Computed values

Ni3Pd3In2Sn4 in Imm2 by rMS-RPBEl (remark: doubtful: it includes the strain energy of another functional's geometry) => excess enthalpy over a mechanical mixture of P6/mmm Ni3InSn2 and P6/mmm Pd3InSn2 23.27 meV atom⁻¹